1. diffusion of the pair of substitutional F and a vacancy on N sites along the (10-12) twin boundary in WC-type TaN: RPBE (remark: not checked against measurements) migration energy along [12̄10] 3.09 eV, migration energy along [101̄1̄] 4.68 eV, excess migration barrier over bulk for the easiest direction -0.33 eV, migration barrier in the easiest direction minus the bulk's, plus the segregation energy -5.20 eV
2. NiAl (nickel monoaluminide) (space group Pm3̄m, No. 221), vacancy-mediated Zr diffusion, starting from Zr on Ni's site and a vacancy of Ni, whose lowest pair has Zr moved to Al's site: PBEsol on r2SCAN geometries (remark: not checked against measurements; an upper bound; activation energies built on it missed their lab check) activation energy for migration in three dimensions 2.57 eV, highest saddle-point energy for solute jumps, relative to the most stable solute–vacancy pair 0.94 eV
3. diffusion of the pair of substitutional Ti and a vacancy on Si sites along the Σ11 (113)[1-10] symmetric tilt grain boundary in fluorite NiSi2: RPBE (remark: not checked against measurements) migration energy along [11̄0] 1.81 eV, migration energy along [332̄] 2.72 eV, excess migration barrier over bulk for the easiest direction 0.59 eV, migration barrier in the easiest direction minus the bulk's, plus the segregation energy -0.96 eV
4. TiSi₂ (titanium disilicide) (space group Cmcm, No. 63), interstitial Cr (Crᵢ) diffusion, axes a < c < b: r²SCAN (remark: not checked against measurements) barrier to migration parallel to the (010) plane 3.13 eV, upper bound on the 3D migration barrier 4.02 eV, transition-state solution energy of Cr, highest saddle, vs. elemental bulk Cr 5.22 eV